According to DFT (PBEsol), HfZrTiN3 (Imm2) (+0.75% biaxial strain in the (001) plane) has a volume of 11 Å³/atom.
According to PW91, AuMnC2O6 (R-3) (at 5 GPa) has a volume of 11 Å³/atom.